{"formula": "BaIr2Ga5", "sg": "Immm, no. 71", "xc": "MACE-MPA-0 (machine-learned potential)", "energy of formation [eV per atom]": -0.51}
{"formula": "Zr3NbAl2C2", "sg": "P-3m1", "xc": "SevenNet-l3i5 (machine-learned potential)", "energy of formation [eV per atom]": -0.64}
{"formula": "Sr2AgBi", "sg": "P4/mmm, no. 123", "case": "started as P4/mmm (form 2)", "xc": "GGA-PBEsol", "energy of formation [eV per atom]": -0.58}
{"formula": "Lu2AsTe", "sg": "P-6m2", "xc": "HSE", "remark": "doubtful: it includes the strain energy of another functional's geometry", "energy of formation [eV per atom]": -1.48}
{"formula": "MnAlBSnO6", "sg": "R3", "xc": "GGA-PBEsol", "energy of formation [eV per atom]": -1.98}
{"formula": "Hf3SnO2", "sg": "C2/m, no. 12", "xc": "r²SCAN", "energy of formation [eV per atom]": -1.61}
{"formula": "PbMoF6", "sg": "I4/m, no. 87", "xc": "GGA-PBEsol", "energy of formation [eV per atom]": -2.38}
{"formula": "Au2Ag2In", "sg": "C2/c", "xc": "optB86b-vdW", "remark": "doubtful: it includes the strain energy of another functional's geometry", "energy of formation [eV per atom]": -0.11}
{"formula": "C12H14N2O2Te4", "sg": "P2_1/c, no. 14", "xc": "DFT-LDA", "remark": "doubtful: it includes the strain energy of another functional's geometry", "energy of formation [eV per atom]": -0.10}
{"formula": "Au3Bi", "sg": "Pmmn", "xc": "r²SCAN+SOC", "remark": "doubtful: it includes the strain energy of another functional's geometry", "energy of formation [eV per atom]": 0.09}
{"formula": "Mg4Hf4Cu3AgZn4", "sg": "P-43m", "xc": "r²SCAN", "energy of formation [eV per atom]": -0.15}
{"formula": "Ca4As2HBr", "sg": "R3m, no. 160", "case": "R3m order with 30% unlike pairs", "xc": "r²SCAN", "remark": "doubtful: the cell's symmetry or starting geometry may have kept it from a lower structure", "energy of formation [eV per atom]": -1.28}